Computed values

- Ag2RbCs3P2 (space group Pm): r2SCAN+rVV10 shifted to the HSE06 gap theoretical absorption threshold measured from the band-gap energy 0.25 eV, lowest photon energy with direct absorption coefficient α_dir ≥ 10 μm⁻¹ 2.33 eV, α_dir(589 nm) 1.9 per μm, maximum theoretical PV efficiency for a 0.5-micrometer-thick absorber (direct absorption only) 23.1 %
- Ga2Y (space group I4_1/amd): r²SCAN L* 71, redness (a*) 0.00, colour coordinate b* -2, C*ab 2
- SnInIrCa (space group Cmc2_1): r²SCAN Fermi-level density of states g(EF) in the presence of SOC 0.41 per eV per atom
- InNd3S6 (space group Pnnm): r²SCAN average electron effective mass 0.56 m₀
- SrCeAs2O8 (space group I-4): r²SCAN distance to the convex hull 0.0 meV per atom, E_coh 5.23 eV per atom, crystal density 5.52 g cm⁻³
- Sn4Zn3Ba2Ge (space group P-4m2): r²SCAN absolute value of the nuclear quadrupole coupling constant of germanium 45.2 MHz, highest nuclear quadrupole resonance frequency of germanium 7.53 MHz
- InGdPo2 (space group R-3m): HSE theoretical band gap Eg 0.15 eV
- C5H5AuClNO (space group P-1): r2SCAN+rVV10 heat of formation -0.16 eV per atom
- Ag2InCl5 (space group Cm): r2SCAN+rVV10 shifted to the HSE06 gap long-wavelength refractive index 1.87, high-frequency relative permittivity 3.48, real part of the complex refractive index at 589 nm 1.91, Δn (long-wavelength limit) 0.098, birefringence Δn at 589 nm 0.107, Abbe number Vd 30
- La4PTeS2 (space group P2/m): r2SCAN+rVV10 (remark: metallic, and in good metals electrons carry most of the heat) B/G 1.84, vl 4.75 km/s, shear wave velocity 2.67 km/s, average sound velocity 2.97 km/s, Debye characteristic temperature 291 K, minimum lattice thermal conductivity κ_min 0.61 W/m·K
- AlZn2AgLa (space group Imm2): r²SCAN reflectance at 450 nm 51 %, reflectance at 550 nm 57 %, reflectance at 633 nm 58 %, reflectance at 650 nm 59 %
- Ga3PtZr2 (space group Fmmm): r²SCAN worst-axis ρ0λ 33.6 ×10⁻¹⁶ Ω m², degree of spin polarization of the current -3 %
- C12H11AgF3N3O3S2 (space group P-1): r2SCAN+rVV10 F 2p orbital occupancy per atom 5.1, mean energy of the filled fluorine 2p states measured from the valence band edge -6.59 eV
- SrMo2O11Se2 (space group P-1): r2SCAN+rVV10 modulus of rigidity (G) 26.4 GPa, modulus of elasticity in tension 65.5 GPa, Poisson's ratio 0.24, crystal density 4.40 g cm⁻³, bulk modulus 32.5 GPa, elastic anisotropy index Aᵁ 2.5
- C6H6N2O (space group P2_1/c): r2SCAN with spin–orbit coupling valence-band spin splitting 0.00 meV, spin-splitting parameter α of the valence band 0.00 eV Å, conduction band spin-splitting energy 0.00 meV, conduction-band spin-splitting coefficient α 0.00 eV Å
- NiZrGe2 (space group P4/nmm): r²SCAN Zr 4d orbital occupancy per atom 3.2, barycentre of the filled part of the Zr 4d band referenced to the Fermi energy -2.40 eV, Ni 3d orbital occupancy per atom 8.8, barycentre of the filled part of the Ni 3d band referenced to the Fermi energy -2.40 eV, Ge 4s orbital occupancy per atom 1.4, barycentre of the filled part of the Ge 4s band referenced to the Fermi energy -8.88 eV
- CuY2FrS4 (space group Cmcm): r²SCAN m*h,a 1.1 m₀, hole mass parallel to the c-axis 3.1 m₀, hole effective mass along [010] 3.7 m₀
- Zn4Au3MgY2 (space group P-4m2): r²SCAN elastic constant C11 92.4 GPa, elastic constant C12 93.7 GPa, elastic constant C13 82.4 GPa, elastic constant C33 136 GPa, elastic constant C44 39.2 GPa, elastic constant C66 46.2 GPa
- Li2TeCl6 (space group P-31m): r2SCAN+rVV10 conduction-band density-of-states effective mass 1.5 m₀, NC (300 K) 4.5e+19 per cm³, ΔE to next CB 0.17 eV, mh* 1.8 m₀, mdh* 1.9 m₀, NV (300 K) 6.3e+19 per cm³
- Sn5In6 (space group C2/m): r²SCAN density of states at the Fermi energy 0.45 per eV per atom
- Ca3ReO6 (space group P21/c): r²SCAN mh* (4° from c) 3.6 m₀, hole effective mass along [010] 5.5 m₀, hole effective mass at 4° from the normal to the bc plane 22 m₀
- Cu3NbP4O16 (space group Pm): r²SCAN P–O nearest-neighbor distance 1.48 angstrom, Cu–O nearest-neighbor distance 1.84 angstrom, Nb–O nearest-neighbor distance 1.86 angstrom
- Ho2(C2O4)(HPO3)2·4H2O (space group P-1): r²SCAN mean Bader basin volume V_Bader of Ho 12.6 Å^3, mean Bader basin volume V_Bader of H 3.4 Å^3, mean Bader basin volume V_Bader of C 4.6 Å^3, mean Bader basin volume V_Bader of P 3.7 Å^3, mean Bader basin volume V_Bader of O 16.1 Å^3
- Pd14MnGe (space group Amm2): r²SCAN Pd–Ge nearest-neighbor distance 2.60 angstrom, Mn–Pd nearest-neighbor distance 2.63 angstrom, shortest Pd–Pd bond length 2.71 angstrom